Relaxed structures from a DFT study of these cases:
- an O vacancy with added 2 H near the interface of GeO2 on Ge(001)
- an O vacancy near the interface of GeO2 on Ge(001)

They can include metastable forms and reference structures, such as a clean host or a free molecule. Learned potentials proposed many of the starting structures, and made any amorphous part.

A periodic cell (Ge124H8O62), relaxed in r2SCAN:
194
Lattice="11.3532 0 0 0 11.3532 0 0.4811 -0.3806 28.5721" pbc="T T T"
O 4.961 4.845 0.096
H 4.316 9.256 0.055
O 5.917 0.37 0.502
O 3.123 2.837 0.812
O 8.541 8.269 0.769
H 11.089 5.441 0.998
Ge 7.212 1.318 1.274
Ge 2.035 7.423 1.314
Ge 9.745 9.484 1.298
Ge 1.923 1.668 1.432
Ge 4.255 4.03 1.5
Ge 10.133 4.376 1.53
Ge 3.833 9.182 1.486
Ge 7.39 7.138 1.572
Ge 0.166 8.389 2.637
Ge 3.001 11.189 2.692
Ge 8.603 11.195 2.657
Ge 0.142 2.775 2.752
Ge 5.884 2.754 2.776
Ge 2.936 5.629 2.766
Ge 5.705 8.367 2.84
Ge 8.663 5.623 2.979
Ge 4.443 1.267 4.137
Ge 10.044 1.284 4.091
Ge 1.477 9.884 4.135
Ge 1.514 4.214 4.195
Ge 10.151 7.059 4.236
Ge 7.156 9.873 4.158
Ge 7.208 4.164 4.269
Ge 4.375 6.925 4.276
Ge 2.982 2.739 5.528
Ge 8.662 2.713 5.581
Ge 2.922 8.439 5.567
Ge 8.636 8.475 5.563
Ge 5.81 11.273 5.637
Ge 11.431 11.269 5.585
Ge 5.782 5.545 5.694
Ge 0.143 5.608 5.664
Ge 7.233 1.338 7.04
Ge 1.528 1.351 6.964
Ge 10.047 4.164 7.014
Ge 7.228 7.037 6.999
Ge 4.354 9.849 7
Ge 10.021 9.871 7.039
Ge 4.351 4.126 7.06
Ge 1.551 7.032 7.057
Ge 2.935 -0.069 8.393
Ge 11.48 2.762 8.418
Ge 8.626 5.607 8.411
Ge 5.789 8.443 8.416
Ge 11.452 8.44 8.446
Ge 8.622 -0.069 8.478
Ge 5.801 2.74 8.46
Ge 2.955 5.594 8.467
Ge 4.342 1.33 9.842
Ge 7.207 4.215 9.843
Ge 1.538 9.869 9.835
Ge 10.062 1.364 9.864
Ge 1.513 4.176 9.873
Ge 4.384 7.039 9.862
Ge 10.025 7.011 9.861
Ge 7.183 9.855 9.874
Ge 5.72 -0.094 11.27
Ge 11.484 -0.077 11.253
Ge 2.949 2.761 11.277
Ge 8.649 2.828 11.252
Ge 5.786 5.618 11.274
Ge 11.449 5.605 11.286
Ge 8.605 8.431 11.284
Ge 2.957 8.47 11.276
Ge 7.142 1.415 12.559
Ge 1.549 1.31 12.697
Ge 4.329 4.234 12.685
Ge 1.528 7.042 12.675
Ge 7.174 7.029 12.722
Ge 10.072 9.854 12.658
Ge 10.048 4.215 12.753
Ge 4.329 9.873 12.781
Ge 8.586 0.003 13.879
Ge 5.781 2.832 14.039
Ge 11.514 2.733 14.096
Ge 2.938 5.666 14.137
Ge 11.505 8.446 14.128
Ge 2.885 -0.077 14.247
Ge 8.598 5.648 14.159
Ge 5.718 8.403 14.177
Ge 7.255 9.928 15.317
Ge 9.993 1.306 15.375
Ge 4.397 1.423 15.505
Ge 1.52 4.212 15.537
Ge 7.072 4.279 15.518
Ge 10.068 7.066 15.569
Ge 4.35 6.957 15.703
Ge 1.484 9.805 15.744
Ge 5.898 -0.012 16.709
Ge 8.778 2.972 16.67
Ge 9.076 9.034 16.67
Ge 10.835 10.85 16.768
Ge 11.201 5.351 16.905
Ge 3.206 3.065 16.956
O 9.871 4.236 17.24
Ge 5.9 5.696 17.209
Ge 2.915 8.376 17.255
O 4.481 4.297 17.59
H 6.734 0.783 17.712
O 8.343 2.244 18.246
Ge 4.563 9.991 18.174
H 0.4 5.634 18.286
O 8.317 8.806 18.293
O 10.872 0.282 18.383
O 2.59 2.604 18.56
H 4.451 4.26 18.586
O 2.038 7.416 18.562
H 6.727 9.37 18.834
O 3.796 -0.121 19.186
O 5.862 9.398 19.302
O 10.582 7.526 19.428
O 1.093 9.709 19.634
Ge 8.524 2.992 19.798
Ge 0.905 7.982 19.797
Ge 9.131 8.465 19.829
O 7.163 4.132 19.892
Ge 11.137 10.839 19.909
O 10.125 3.65 20.011
Ge 2.903 2.971 20.246
O 4.325 4.079 20.204
Ge 6.109 7.387 20.44
O 9.72 9.983 20.502
O 7.903 7.72 20.778
Ge 4.165 0.145 20.86
O 1.542 3.836 20.88
O 0.372 0.69 21.003
O 8.306 1.771 21.036
Ge 5.873 4.249 21.08
O 5.881 0.387 21.15
O 3.256 1.591 21.236
Ge 11.209 3.791 21.376
O 1.234 7.538 21.461
O 3.678 10.083 21.749
O 6.074 5.812 21.808
Ge 6.872 1.541 22
O 10.898 5.349 22.044
O 6 3.029 22.286
O 5.662 8.129 22.336
O 10.813 2.66 22.637
Ge 11.383 1.01 22.69
Ge 0.4 6.678 22.764
Ge 4.532 9.314 23.071
O 10.22 -0.139 23.245
Ge 6.115 6.698 23.502
O 10.389 7.484 23.547
O 7.368 1.114 23.594
O 1.457 0.928 23.693
O 3.479 2.944 23.7
O 7.77 6.08 23.774
O 1.653 6.231 23.905
O 4.554 5.911 23.979
O 3.29 8.517 23.983
O 5.216 10.632 23.981
H 3.853 3.743 24.097
Ge 3.173 6.86 24.544
Ge 6.742 -0.165 24.589
Ge 2.195 2.219 24.62
Ge 9.253 6.605 24.596
O 8.088 10.077 24.662
O 6.067 7.977 24.802
O 1.016 3.458 24.918
Ge 9.661 10.885 24.88
O 10.183 5.224 25.126
O 10.663 9.619 25.506
H 9.585 0.773 25.747
O 2.884 1.456 26.028
Ge 11.31 4.256 26.029
O 8.708 7.539 25.985
O 6.473 0.529 26.171
O 3.079 6.768 26.288
Ge 7 7.86 26.269
O 1.781 10.082 26.57
O 10.402 2.981 26.826
Ge 11.581 9.368 26.944
Ge 2.666 0.123 27.111
O 6.307 6.47 27.071
O 11.795 7.65 27.089
O 0.978 5.021 27.238
O 6.718 9.269 27.266
Ge 1.785 6.578 27.481
O 4.217 10.805 27.527
Ge 5.956 10.839 27.471
O 8.086 4.319 27.628
Ge 9.334 3.216 28.209
Ge 6.898 5.417 28.338
O 10.768 9.938 28.391
O 1.741 0.665 28.493
O 8.591 1.635 28.486

A periodic cell (Ge124H8O62), relaxed in r2SCAN:
194
Lattice="11.3532 0 0 0 11.3532 0 0.4811 -0.3806 28.5721" pbc="T T T"
O 4.94 4.878 0.105
H 4.292 9.278 0.053
O 5.929 0.351 0.488
O 3.122 2.844 0.818
O 8.546 8.287 0.764
H 11.092 5.442 0.995
Ge 7.21 1.321 1.262
Ge 2.024 7.426 1.327
Ge 9.748 9.499 1.309
Ge 1.92 1.679 1.442
Ge 4.25 4.042 1.505
Ge 10.13 4.379 1.52
Ge 3.822 9.19 1.487
Ge 7.387 7.157 1.558
Ge 0.161 8.395 2.651
Ge 2.994 11.194 2.699
Ge 8.597 11.204 2.662
Ge 0.136 2.781 2.757
Ge 5.882 2.754 2.77
Ge 2.93 5.633 2.777
Ge 5.702 8.375 2.837
Ge 8.656 5.628 2.966
Ge 4.444 1.266 4.141
Ge 10.044 1.286 4.098
Ge 1.477 9.885 4.145
Ge 1.511 4.214 4.204
Ge 10.145 7.054 4.238
Ge 7.154 9.874 4.163
Ge 7.211 4.164 4.264
Ge 4.378 6.928 4.278
Ge 2.983 2.737 5.534
Ge 8.663 2.714 5.586
Ge 2.926 8.438 5.575
Ge 8.635 8.472 5.569
Ge 5.812 11.272 5.646
Ge 11.432 11.268 5.593
Ge 5.785 5.542 5.692
Ge 0.14 5.606 5.672
Ge 1.533 1.344 6.972
Ge 7.241 1.334 7.047
Ge 10.052 4.157 7.025
Ge 7.233 7.028 7.005
Ge 4.36 9.842 7.011
Ge 10.026 9.864 7.045
Ge 4.358 4.121 7.063
Ge 1.556 7.026 7.063
Ge 2.94 -0.077 8.404
Ge 11.487 2.752 8.429
Ge 8.631 5.598 8.421
Ge 5.797 8.43 8.427
Ge 8.631 -0.076 8.486
Ge 5.807 2.733 8.467
Ge 2.962 5.586 8.473
Ge 11.459 8.433 8.454
Ge 1.548 9.856 9.846
Ge 4.352 1.319 9.852
Ge 10.075 1.349 9.879
Ge 1.527 4.162 9.882
Ge 7.218 4.199 9.855
Ge 4.398 7.019 9.875
Ge 10.035 7 9.868
Ge 7.193 9.846 9.881
Ge 5.731 -0.106 11.281
Ge 11.5 -0.092 11.272
Ge 2.964 2.747 11.292
Ge 8.657 2.807 11.266
Ge 5.798 5.593 11.294
Ge 11.461 5.589 11.29
Ge 8.616 8.419 11.29
Ge 2.975 8.457 11.283
Ge 7.152 1.394 12.583
Ge 1.576 1.289 12.717
Ge 4.351 4.199 12.717
Ge 1.55 7.022 12.671
Ge 7.188 7.015 12.729
Ge 10.081 9.839 12.671
Ge 10.064 4.194 12.756
Ge 4.348 9.856 12.794
Ge 8.588 -0.024 13.905
Ge 11.528 2.709 14.102
Ge 5.793 2.785 14.092
Ge 2.957 5.65 14.14
Ge 11.53 8.426 14.119
Ge 8.616 5.629 14.155
Ge 5.736 8.385 14.191
Ge 2.923 -0.095 14.276
Ge 10.003 1.285 15.386
Ge 7.271 9.893 15.357
Ge 1.556 4.178 15.527
Ge 7.099 4.267 15.529
Ge 10.106 7.034 15.549
Ge 4.456 1.341 15.597
Ge 4.363 6.943 15.71
Ge 1.505 9.78 15.741
Ge 8.811 2.97 16.683
Ge 9.106 8.977 16.669
Ge 5.959 -0.103 16.845
Ge 10.858 10.822 16.764
Ge 11.248 5.33 16.888
Ge 3.226 3.029 16.964
Ge 5.91 5.677 17.214
O 9.932 4.207 17.253
Ge 2.957 8.388 17.263
O 4.5 4.268 17.59
H 6.828 0.737 17.778
O 8.352 2.259 18.259
H 0.445 5.657 18.26
O 8.356 8.648 18.277
Ge 4.582 9.942 18.326
O 10.948 0.283 18.365
O 2.541 2.646 18.561
H 4.447 4.255 18.587
O 2.107 7.417 18.597
O 3.758 -0.074 19.184
O 10.662 7.497 19.509
O 5.561 9.309 19.67
O 1.137 9.711 19.678
Ge 8.483 3.011 19.813
Ge 0.989 7.98 19.835
Ge 9.227 8.485 19.766
O 7.121 4.144 19.898
Ge 11.192 10.863 19.9
O 10.062 3.716 20.047
Ge 2.868 3.008 20.243
O 4.286 4.116 20.197
Ge 5.691 7.619 20.268
O 9.744 10.012 20.446
O 7.954 7.745 20.759
Ge 4.105 0.172 20.87
O 1.503 3.874 20.877
O 0.382 0.718 21.007
O 8.26 1.77 21.029
Ge 5.829 4.271 21.088
O 5.823 0.375 21.184
O 3.227 1.641 21.241
Ge 11.177 3.828 21.387
H 8.225 7.225 21.538
O 1.333 7.517 21.49
O 6.016 5.799 21.838
O 3.537 10.188 21.836
Ge 6.824 1.545 21.992
O 10.889 5.391 22.066
O 5.949 3.026 22.272
O 5.519 8.164 22.275
O 10.776 2.676 22.63
Ge 11.378 1.037 22.693
Ge 0.435 6.7 22.778
Ge 4.445 9.365 23.083
O 10.234 -0.137 23.239
Ge 6.052 6.724 23.417
O 7.835 6.339 23.522
O 10.421 7.561 23.505
O 7.341 1.13 23.585
O 1.444 0.977 23.705
O 3.45 3.011 23.702
O 4.517 5.932 23.991
O 1.631 6.246 23.969
O 3.24 8.545 24.026
O 5.184 10.638 24.015
H 3.817 3.82 24.086
Ge 9.255 6.694 24.537
Ge 6.722 -0.15 24.581
Ge 2.171 2.282 24.623
Ge 3.159 6.886 24.585
O 8.072 10.093 24.63
O 6.036 7.977 24.744
O 0.97 3.508 24.893
Ge 9.639 10.906 24.868
O 10.136 5.279 25.073
O 10.6 9.631 25.541
H 9.557 0.807 25.715
O 2.858 1.537 26.044
Ge 11.261 4.314 25.995
O 8.662 7.544 25.953
O 6.476 0.543 26.169
Ge 6.95 7.863 26.223
O 3.079 6.786 26.327
O 1.739 10.173 26.519
O 10.357 3.03 26.785
Ge 11.573 9.42 26.95
O 6.285 6.462 27.028
Ge 2.647 0.182 27.103
O 11.805 7.705 27.088
O 0.919 5.07 27.218
O 6.654 9.266 27.219
Ge 1.763 6.601 27.497
O 4.193 10.85 27.519
Ge 5.933 10.852 27.457
O 8.057 4.326 27.633
Ge 9.32 3.232 28.198
Ge 6.878 5.441 28.325
O 10.784 9.971 28.417
O 1.729 0.69 28.501
O 8.589 1.644 28.477

A periodic cell (Ge124H8O62), relaxed in r2SCAN:
194
Lattice="11.3532 0 0 0 11.3532 0 0.4811 -0.3806 28.5721" pbc="T T T"
O 4.947 4.854 0.09
H 4.302 9.287 0.06
O 5.888 0.391 0.491
O 3.122 2.827 0.809
O 8.544 8.268 0.761
H 11.09 5.432 0.98
Ge 7.201 1.325 1.266
Ge 2.029 7.43 1.321
Ge 9.743 9.484 1.309
Ge 1.927 1.665 1.458
Ge 4.248 4.03 1.497
Ge 10.134 4.371 1.523
Ge 3.83 9.191 1.494
Ge 7.389 7.145 1.574
Ge 0.163 8.391 2.651
Ge 3.004 11.189 2.717
Ge 8.593 11.197 2.655
Ge 0.139 2.773 2.76
Ge 5.881 2.756 2.778
Ge 2.93 5.627 2.767
Ge 5.704 8.369 2.845
Ge 8.665 5.62 2.974
Ge 10.043 1.278 4.096
Ge 4.452 1.264 4.152
Ge 1.515 4.21 4.204
Ge 10.153 7.049 4.243
Ge 1.481 9.878 4.151
Ge 7.158 9.869 4.166
Ge 7.215 4.16 4.272
Ge 4.377 6.919 4.279
Ge 2.987 2.733 5.537
Ge 8.666 2.706 5.59
Ge 2.929 8.43 5.581
Ge 8.64 8.467 5.571
Ge 11.433 11.263 5.594
Ge 5.788 5.539 5.696
Ge 0.146 5.6 5.676
Ge 5.818 11.267 5.653
Ge 1.535 1.341 6.974
Ge 10.056 4.152 7.029
Ge 7.236 7.025 7.008
Ge 4.364 9.837 7.016
Ge 10.029 9.858 7.048
Ge 7.245 1.328 7.054
Ge 4.362 4.116 7.066
Ge 1.559 7.019 7.068
Ge 2.944 -0.079 8.406
Ge 11.492 2.748 8.435
Ge 8.634 5.593 8.423
Ge 5.803 8.429 8.433
Ge 8.634 -0.082 8.49
Ge 5.81 2.728 8.472
Ge 2.967 5.579 8.475
Ge 11.461 8.427 8.457
Ge 1.551 9.852 9.846
Ge 4.355 1.317 9.86
Ge 10.076 1.344 9.879
Ge 1.536 4.157 9.889
Ge 7.22 4.196 9.859
Ge 4.402 7.013 9.874
Ge 10.038 6.994 9.873
Ge 7.199 9.844 9.891
Ge 5.735 -0.108 11.29
Ge 11.501 -0.096 11.27
Ge 2.975 2.748 11.305
Ge 8.659 2.801 11.268
Ge 5.799 5.59 11.296
Ge 11.466 5.585 11.293
Ge 8.62 8.413 11.3
Ge 2.978 8.45 11.278
Ge 7.149 1.401 12.594
Ge 1.574 1.284 12.714
Ge 4.361 4.204 12.733
Ge 1.56 7.018 12.672
Ge 7.188 7.009 12.734
Ge 10.091 9.835 12.68
Ge 10.069 4.185 12.753
Ge 4.35 9.841 12.791
Ge 8.59 -0.027 13.904
Ge 11.534 2.707 14.104
Ge 5.808 2.8 14.116
Ge 8.612 5.611 14.149
Ge 11.548 8.422 14.13
Ge 2.957 5.654 14.153
Ge 5.723 8.366 14.203
Ge 2.927 -0.104 14.259
Ge 7.263 9.886 15.35
Ge 10.007 1.278 15.385
Ge 1.573 4.158 15.53
Ge 10.107 7.017 15.528
Ge 4.401 1.373 15.57
Ge 7.1 4.301 15.568
Ge 4.404 6.893 15.746
Ge 1.526 9.786 15.763
Ge 9.102 8.954 16.647
Ge 8.819 2.976 16.668
Ge 5.944 -0.049 16.777
Ge 10.85 10.806 16.76
Ge 11.258 5.316 16.865
Ge 3.275 3.082 16.98
O 9.968 4.175 17.27
Ge 2.984 8.352 17.275
Ge 5.767 5.497 17.361
O 4.548 4.143 17.535
H 6.802 0.771 17.742
O 8.338 2.264 18.248
H 0.456 5.682 18.228
O 8.358 8.585 18.266
Ge 4.581 10.01 18.276
O 10.888 0.256 18.375
O 2.524 2.64 18.553
O 2.13 7.415 18.628
O 3.741 -0.067 19.199
O 10.667 7.445 19.554
O 5.78 9.469 19.623
Ge 9.236 8.439 19.742
O 1.102 9.694 19.69
Ge 8.43 3.027 19.792
Ge 0.995 7.962 19.848
O 7.052 4.142 19.88
Ge 11.151 10.84 19.903
O 9.971 3.785 20.074
H 6.177 10.253 20.052
Ge 2.847 3.126 20.19
O 4.146 4.311 20.398
Ge 5.806 7.477 20.426
O 9.704 9.969 20.449
O 1.429 3.917 20.825
O 7.947 7.697 20.766
Ge 4.007 0.264 20.88
O 0.359 0.686 21.009
O 8.202 1.771 21.003
Ge 5.757 4.314 21.054
O 5.763 0.431 21.164
O 3.183 1.743 21.224
Ge 11.13 3.848 21.374
H 8.238 7.184 21.546
O 1.34 7.511 21.507
O 6.05 5.912 21.747
O 3.534 10.212 21.81
Ge 6.782 1.607 21.993
O 10.853 5.394 22.107
O 5.96 3.116 22.287
O 5.572 8.22 22.296
O 10.747 2.674 22.605
Ge 11.36 1.043 22.686
Ge 0.44 6.688 22.785
Ge 4.426 9.4 23.075
O 10.209 -0.118 23.245
O 7.842 6.349 23.521
Ge 6.084 6.773 23.457
O 10.44 7.562 23.532
O 7.285 1.166 23.58
O 1.436 0.973 23.687
O 3.472 2.956 23.743
O 4.557 5.946 23.942
O 1.652 6.22 23.957
O 3.244 8.528 23.987
O 5.164 10.664 24.007
H 3.891 3.716 24.166
Ge 6.701 -0.123 24.585
Ge 2.154 2.263 24.635
Ge 9.273 6.695 24.554
Ge 3.175 6.869 24.564
O 8.048 10.119 24.61
O 6.042 8.001 24.783
O 0.949 3.493 24.868
Ge 9.622 10.918 24.873
O 10.124 5.267 25.09
O 10.573 9.633 25.535
H 9.534 0.813 25.729
Ge 11.266 4.301 25.997
O 8.668 7.554 25.956
O 2.805 1.537 26.079
O 6.46 0.558 26.172
O 3.108 6.767 26.302
Ge 6.965 7.876 26.262
O 1.718 10.169 26.494
O 10.364 3.022 26.793
Ge 11.563 9.399 26.931
O 6.295 6.472 27.05
O 0.469 7.684 27.016
Ge 2.632 0.157 27.114
O 0.95 5.057 27.196
O 6.698 9.295 27.238
Ge 1.781 6.597 27.477
O 4.188 10.802 27.457
Ge 5.926 10.861 27.464
O 8.068 4.332 27.627
Ge 9.319 3.228 28.203
Ge 6.882 5.43 28.341
O 10.783 9.935 28.404
O 1.737 0.631 28.533
O 8.576 1.644 28.471

A periodic cell (Ge124H8O62, charge +2), relaxed in HSE06:
194
Lattice="11.3532 0 0 0 11.3532 0 0.4811 -0.3806 28.5721" pbc="T T T"
O 4.963 4.875 0.108
H 4.273 9.354 0.078
O 5.776 0.574 0.562
O 3.13 2.83 0.832
O 8.545 8.248 0.779
H 11.12 5.442 1.02
Ge 7.182 1.368 1.331
Ge 2.015 7.451 1.329
Ge 9.738 9.475 1.312
Ge 1.957 1.653 1.47
Ge 4.247 4.04 1.5
Ge 10.156 4.378 1.546
Ge 3.831 9.198 1.519
Ge 7.421 7.13 1.643
Ge 0.151 8.396 2.67
Ge 8.572 11.184 2.655
Ge 0.143 2.749 2.754
Ge 5.871 2.79 2.826
Ge 2.914 5.628 2.759
Ge 3.015 11.19 2.754
Ge 5.705 8.357 2.863
Ge 8.696 5.605 3.024
Ge 10.034 1.26 4.087
Ge 4.459 1.263 4.178
Ge 1.512 4.192 4.197
Ge 1.477 9.874 4.164
Ge 7.155 9.857 4.178
Ge 7.217 4.167 4.31
Ge 4.362 6.907 4.279
Ge 10.173 7.044 4.274
Ge 2.977 2.721 5.539
Ge 8.663 2.684 5.592
Ge 2.918 8.414 5.58
Ge 8.635 8.451 5.577
Ge 11.416 11.249 5.595
Ge 5.771 5.536 5.709
Ge 0.155 5.574 5.685
Ge 5.818 11.25 5.666
Ge 1.522 1.323 6.966
Ge 10.051 4.129 7.026
Ge 7.226 7.013 7.008
Ge 4.355 9.814 7.014
Ge 10.021 9.841 7.049
Ge 7.245 1.306 7.058
Ge 4.349 4.096 7.063
Ge 1.561 6.996 7.071
Ge 2.924 -0.107 8.392
Ge 11.477 2.718 8.429
Ge 8.617 5.567 8.41
Ge 5.788 8.4 8.431
Ge 11.449 8.399 8.444
Ge 8.627 -0.109 8.492
Ge 5.795 2.701 8.457
Ge 2.958 5.55 8.475
Ge 4.337 1.286 9.836
Ge 7.203 4.163 9.837
Ge 1.536 9.819 9.831
Ge 10.071 1.311 9.877
Ge 1.517 4.126 9.874
Ge 4.393 6.973 9.87
Ge 10.021 6.969 9.854
Ge 7.186 9.81 9.878
Ge 8.636 2.768 11.24
Ge 5.713 -0.146 11.255
Ge 11.487 -0.142 11.264
Ge 2.943 2.7 11.282
Ge 5.786 5.54 11.288
Ge 11.439 5.549 11.264
Ge 2.96 8.409 11.254
Ge 8.607 8.383 11.287
Ge 7.139 1.344 12.55
Ge 1.519 6.987 12.635
Ge 1.56 1.237 12.703
Ge 4.335 4.141 12.71
Ge 10.038 4.151 12.717
Ge 7.177 6.962 12.711
Ge 4.329 9.808 12.749
Ge 10.07 9.799 12.676
Ge 8.561 -0.064 13.894
Ge 5.75 2.672 14.07
Ge 11.48 2.659 14.052
Ge 2.892 5.584 14.092
Ge 8.629 5.601 14.132
Ge 5.742 8.369 14.142
Ge 11.516 8.372 14.115
Ge 2.909 -0.173 14.239
Ge 9.992 1.23 15.368
Ge 7.188 4.094 15.433
Ge 7.278 9.835 15.354
Ge 1.483 4.116 15.475
Ge 4.452 1.19 15.592
Ge 4.208 7.035 15.603
Ge 10.107 6.981 15.559
Ge 1.49 9.742 15.723
Ge 8.841 2.872 16.749
Ge 5.655 5.455 16.711
Ge 9.115 8.931 16.665
Ge 10.858 10.784 16.742
Ge 3.135 2.881 16.817
Ge 5.977 -0.226 16.905
Ge 11.229 5.271 16.898
O 9.876 4.194 17.253
Ge 2.884 8.371 17.32
O 4.412 4.182 17.369
H 6.825 0.657 17.824
H 6.188 5.984 18.049
O 10.98 0.284 18.315
O 8.358 2.239 18.346
H 0.452 5.598 18.259
O 8.345 8.65 18.271
O 2.531 2.527 18.447
H 4.403 4.201 18.38
Ge 4.623 9.775 18.421
O 2.024 7.371 18.591
O 3.966 -0.17 19.282
O 10.605 7.517 19.545
O 1.127 9.695 19.599
O 7.227 4.365 19.713
O 5.473 8.85 19.726
Ge 8.518 3.145 19.814
Ge 0.933 7.982 19.83
Ge 9.193 8.537 19.778
O 4.306 4.088 19.869
Ge 11.222 10.88 19.853
O 10.113 3.796 20.017
Ge 2.854 3.04 20.075
O 9.757 10.07 20.392
O 1.544 3.976 20.696
Ge 5.805 4.554 20.7
Ge 6.269 7.847 20.839
Ge 4.173 0.312 20.925
O 7.996 7.875 20.879
O 0.486 0.694 20.959
O 5.622 6.247 21.038
O 3.214 1.743 21.159
O 8.197 2.114 21.184
O 5.831 0.708 21.302
Ge 11.257 3.895 21.324
O 1.284 7.621 21.501
O 3.706 10.271 21.871
Ge 6.718 1.993 22.089
O 5.926 3.562 22.107
O 10.977 5.412 22.084
O 10.946 2.71 22.54
Ge 11.527 1.074 22.637
O 5.801 8.35 22.562
Ge 0.47 6.743 22.787
O 10.361 -0.046 23.224
Ge 4.516 9.573 23.224
O 1.587 1.03 23.648
O 10.474 7.536 23.606
O 7.039 1.659 23.747
O 7.764 6.355 23.743
O 3.543 3.032 23.811
O 1.77 6.301 23.873
Ge 6.196 7.072 23.923
O 4.718 6.15 24.009
O 3.379 8.625 24.088
O 5.232 10.853 24.102
H 4.121 3.577 24.352
O 8.084 10.49 24.5
Ge 6.729 0.207 24.65
Ge 9.319 6.704 24.647
Ge 3.219 6.95 24.594
Ge 2.229 2.294 24.677
Ge 9.71 -0.243 24.843
O 0.984 3.478 24.927
O 10.12 5.244 25.128
O 6.151 8.299 25.137
H 9.715 1.043 25.645
O 10.499 9.77 25.594
Ge 11.28 4.287 26.035
O 8.779 7.639 26.022
O 2.869 1.559 26.112
O 6.527 0.696 26.298
O 3.125 6.743 26.307
O 1.706 10.247 26.434
Ge 7.159 8.034 26.562
O 10.376 3.025 26.837
O 0.531 7.748 26.893
Ge 11.575 9.457 26.907
Ge 2.704 0.144 27.1
O 0.925 5.111 27.209
O 6.429 6.598 27.198
O 4.263 10.734 27.319
Ge 1.771 6.64 27.471
O 6.956 9.483 27.482
Ge 5.975 10.956 27.539
O 8.08 4.336 27.667
Ge 9.327 3.233 28.241
Ge 6.92 5.42 28.424
O 10.853 9.898 28.433
O 1.843 0.559 28.547
O 8.596 1.661 28.556
